compound  space group  method  energy of formation [eV per atom]
hexagonal MnNiGa  P63/mmc  DFT-PBE  -0.23